With PBEsol, we obtain for the Fe-Ru-Pt compound Fe₃RuPt₄ [I4/mmm, no. 139] (remark: not the ground state) a formation energy of -0.12 eV/atom.
Calculations on LuCs₃BrCl₅ [P1, no. 1] with PBEsol (remark: without LO-TO splitting) yield a maximum zone-center phonon frequency (no LO-TO splitting) of 262 1/cm.
Calculations on HgCdSeTe [R3m, no. 160] (+1% biaxial strain in the (0001) plane) with Stillinger-Weber (force field) yield a lowest optical-branch frequency at the BZ center (negative for an imaginary mode) of 32.93 1/cm.
Calculations on Cd₅Sn₃Se₈ (cadmium tin selenide) [R3̄m, no. 166] with PBEsol yield a K_0 of 65 GPa.
With PBEsol+D3, we obtain for γ-InSe [R3m] (+1.5% shear strain between [1-100] and [0001]) a lowest optical-branch frequency at the BZ center (negative for an imaginary mode) of 39.34 1/cm.
With SevenNet-l3i5 (machine-learned potential), we obtain for ScHfTi₂C₄ (scandium hafnium titanium carbide) [P2/m, no. 10] a Hill shear modulus of 163.0 GPa, a VRH Young's modulus of 391.5 GPa, a ν (Hill average) of 0.201, a polycrystalline longitudinal sound velocity of 8.057 km s⁻¹, a transverse acoustic velocity v_T in polycrystalline form of 4.929 km s⁻¹ and a Debye temperature Θ_D from the average sound velocity of 720.8 K.
With PBEsol, we obtain for Hg₂InAlI₄ (mercury indium aluminum iodide) [P1, no. 1] a ρ of 5.962 g/cm^3, a mean nearest-neighbour (NN) spacing of 2.753 angstrom, a lattice parameter a of 6.714 angstrom, a length of lattice vector b of 6.831 angstrom, a c of 7.315 angstrom and a mean radius of the first coordination shell around the iodine site of 2.548 angstrom.
With r2SCAN, we obtain for CsCl-type AlPd (+2.4% biaxial strain in the (001) plane, other dimensions held) a mean nearest-neighbour (NN) spacing of 2.685 angstrom, a d_min(Pd–first shell) of 2.685 angstrom and a distance from Pd to its farthest first-shell neighbor of 2.685 angstrom.
Calculations on BiSbO₄ (bismuth antimonate) [P1, no. 1] with AM05 (remark: doubtful) yield a hole effective mass m_h* harmonically averaged over directions of 3.629 m₀.
With r2SCAN+rVV10, we obtain for the V-Ni-Ir-Pt compound VNiIrPt [Pmmm, no. 47] a formation energy of -0.41 eV/atom.
Calculations on CuAu-ordered CuInS2 [P-4m2] with r2SCAN yield a lowest optical-branch frequency at the BZ center (negative for an imaginary mode) of 66.31 1/cm.
Calculations on SrCaBi₂O₆ (strontium calcium bismuth oxide) [R3, no. 146] (-1.5% biaxial strain in the (10-10) plane) with HSE06 yield a calculated band gap of 3.48 eV.